DFT results

- isolated W adatom on one Rh layer pseudomorphic with Cu(111): r2SCAN+rVV10 (remark: not checked against measurements; the program warned about an electronic state; the slab's magnetism may be an artefact; the added element's arrangement is assumed) adatom migration barrier for hopping in the most favourable direction 0.254 eV, surface exchange barrier 0.597 eV
- SiC [F-43m], V on Si's site at the C core of the 30° Shockley partial, Burgers vector 1/6⟨112⟩, line along ⟨110⟩, glide plane (111), core structure: glide set, with its core atoms paired along the line, one defect per 12.3 Å of line: r²SCAN d_min(V–X) in bulk, X = any neighboring atom, charge state +1 1.92 Å, Löwdin charge of V in the bulk, charge state +1 1.18 e
- aqueous HO2⁻ etch step that breaks the Si-O bond of the SiO2 model cluster Si(OSiH3)3-OH but not the etchant's O-O bond, associative pathway, 3 additional explicit waters, etchant concentration 1 mol/L: ωB97M-V/C-PCM//B3LYP-D4 (remark: this method missed its lab check) log10 k (Eyring, per bond, k in s⁻¹, 25 °C, 1 M etchant) 0.4
- hafnon (HfSiO4), P substituting for Si neighboring Al substituting for Si, charge 0, atom: O with 1 P at 1.55 Å and 2 Hf at 2.20 to 2.36 Å, 1.5 Å from the defect: r2SCAN ΔSCF (remark: such values missed their lab check) O 1s XPS chemical shift relative to the defect-free host 1.14 eV, initial-state component of the oxygen 1s XPS chemical shift, referenced to the defect-free host 0.99 eV, final-state contribution to the O 1s core-level shift relative to the perfect crystal 0.15 eV
- self-standing TiO2(010) film of 6 cationic layers derived from the bulk brookite structure, Miller indices referred to a 9.2 × 5.4 × 5.1 Å cell, 2 HF adsorbed per 47 Å² surface cell on each side: r2SCAN+rVV10 (remark: not checked against measurements; sensitive to the arrangement of H) mean bond length of F bound to 1 cation (at the face with the lower vacuum level) 1.80 Å, mean Bader charge of F bound to 1 cation (at the face with the lower vacuum level) -0.66 e, average bond length of 2-fold coordinated O at the surface with the lower vacuum level 1.81 Å, mean Bader charge on O atoms coordinated by 2 cations on the lower-vacuum-level face -1.07 e, average bond length of 3-fold coordinated O at the surface with the lower vacuum level 1.96 Å, mean Bader charge on O atoms coordinated by 3 cations on the lower-vacuum-level face -1.18 e
- the reactant complex of the gas-phase protolysis Ta(CH3O)2Br3 + CH3OH → Ta(CH3O)3Br2 + HBr, singlet: PBE0-D3(BJ)//ωB97X-D3(BJ) (remark: not checked against measurements) H_rel (298 K, separated reactants as zero) -75.9 kJ mol⁻¹
- AlH(CH3)2* on Al/Co-terminated CoAl(110) precovered with 14.3 Al*/nm², surface cell area 0.91 nm²: rev-vdW-DF2 (remark: it may split as it lands) nearest-neighbor distance from adsorbate Al to surface Al 2.64 Å, shortest adsorbate-to-substrate C–Al bond distance 2.27 Å, shortest adsorbate-to-substrate H–Al bond distance 1.74 Å, longest aluminum-carbon bond length in the adsorbate 2.12 Å, Al-H bond length of the adsorbed species 1.80 Å
- elementary step AlH2(dmap)* → AlH2* + dmap* over the Ni(111) slab, dmap: 1-dimethylamino-2-propoxide: rev-vdW-DF2 (remark: this method missed its lab check; only an estimate, as no saddle converged; a reactant or product has no intact minimum; further bonds break past the saddle) reaction barrier measured from the adsorbed reactant 1.62 eV, TS energy vs. gas-phase reactant -0.76 eV